Crystal; Symmetry; System; Method; Remark; Result
sinoite (N2OSi2); -; indium at the silicon position (In_Si); r2SCAN with HSE06 band edges + a polaron self-interaction correction; "the host's gap may be too narrow; this method missed its lab check"; "acceptor ionization energy (0/-1) 1.45 eV; E_c − ε(0/-1) 5.16 eV"
C; Fd-3m; Ge on C's site next to a vacancy of C, net spin 1 μB at charge -1 and 0 μB at charge -2; HISS; this method missed its lab check; "ε(-1/-2) − E_v 2.99 eV; E_c − ε(-1/-2) 3.03 eV"
α-quartz SiO2; P3221; Os on Si's site, net spin 2 μB at charge -2 and 3 μB at charge -3; HISS; "an unsure charge correction; this method missed its lab check"; "ε(-2/-3) − E_v 7.91 eV; E_c − ε(-2/-3) 1.06 eV"
ordered Hf0.5Zr0.5O2; Pc; copper at the hafnium position (Cu_Hf), M_tot = 2 μ_B at q = -1, M_tot = 1 μ_B at q = -2; HSE06; -; "ε(-1/-2) − E_v 1.41 eV; E_c − ε(-1/-2) 4.20 eV"
hexagonal La2O3; P-3m1; vanadium (V, which isn't a vacancy) on La's site; DD-RSH-CAM; "less sure for a partly filled d or f shell; r2SCAN misplaces the host's 4f levels; the host's gap may be too wide; this method missed its lab check"; "ε(+2/+1) − E_v 2.64 eV; E_c − ε(+2/+1) 3.64 eV; ε(+1/0) − E_v 3.30 eV; donor ionization energy (+1/0) 2.98 eV; acceptor ionization energy (0/-1) 4.93 eV; E_c − ε(0/-1) 1.35 eV"
monolayer phosphorene (free-standing) containing Ti_P; -; -; r2SCAN+rVV10; such values missed their lab check; "acceptor ionization energy (0/-1) 1.16 eV; E_c − ε(0/-1) -0.13 eV; (0/-1) transition level referenced to vacuum -4.03 eV"
bixbyite In2O3; Ia-3; oxygen interstitial (O_i), spin state with total moment 0 μB for defect charge +2 and 1 μB for defect charge +1, metastable form of the defect at charge +2; HSE06; -; "ε(+2/+1) − E_v 0.62 eV; E_c − ε(+2/+1) 1.99 eV"
beta-Si3N4; P63/m; interstitial C, net spin 2 μB at charge 0 and 1 μB at charge -1; DD-r2SCAN; -; "acceptor ionization energy (0/-1) 3.10 eV; E_c − ε(0/-1) 3.86 eV"
substrate-free 1L 2H-WSe2 with one Ti adatom; -; -; rev-vdW-DF2; such values missed their lab check; "ε(+2/+1) − E_v -0.33 eV; E_c − ε(+2/+1) 1.92 eV; (+2/+1) transition level referenced to vacuum -5.64 eV"
baddeleyite (O2Zr); -; nitrogen interstitial (N_i); G0W0@r2SCAN + r2SCAN relaxation energies; "a lower state may be missing; the host's gap may be too narrow; not converged with the cell's size; not checked against measurements"; "ε(+3/+2) − E_v 0.92 eV; ε(+2/+1) − E_v 1.91 eV"
4H-CSi; -; nitrogen–hydrogen complex (N_i–H_i), M_tot = 1 μ_B at q = +1, M_tot = 0 μ_B at q = 0; DD-r2SCAN; -; "ε(+1/0) − E_v 0.76 eV; donor ionization energy (+1/0) 2.74 eV"
α-Ga2O3; R-3c; arsenic at the gallium position (As_Ga); DD-RSH-CAM; the host's gap may be too wide; "ε(+2/0) − E_v 4.56 eV; E_c − ε(+2/0) 1.34 eV"
O-site N dopant in a-InGaZnO4 (270 K/ps quench); -; O site coordinated by one Ga (1.84 Å), two Zn (1.98, 2.15 Å) and one In (2.20 Å) in the pristine host; HSE06; "a learned potential made the glass; not checked against measurements, and a related check on crystals missed; one site in one model"; ε(+1/-1) − E_v 1.36 eV
an adatom of N on free-standing monolayer 1T-SnS2; -; -; r2SCAN+rVV10; "the same atoms are lower as another defect; such values missed their lab check"; "ε(+2/+1) − E_v -0.26 eV; E_c − ε(+2/+1) 2.21 eV; (+2/+1) transition level referenced to vacuum -7.37 eV; ε(+1/0) − E_v 0.57 eV; donor ionization energy (+1/0) 1.38 eV; (+1/0) transition level referenced to vacuum -6.54 eV"
α-quartz GeO2; -; boron at the oxygen position (B_O); HSE06; the host's gap may be too narrow; "ε(+3/+1) − E_v 2.84 eV; E_c − ε(+3/+1) 3.00 eV; ε(+1/-1) − E_v 4.45 eV; E_c − ε(+1/-1) 1.39 eV"
ordered Sc0.125Al0.875N; Cm; chlorine interstitial (Cl_i), alloy with an ordered atomic arrangement; r2SCAN with HSE06 band edges; "a lower state may be missing; not converged with the cell's size; a charge may not be stable; the host's gap may be too narrow; the guest may have taken a host atom's site"; "ε(+2/+1) − E_v 2.07 eV; E_c − ε(+2/+1) 3.28 eV"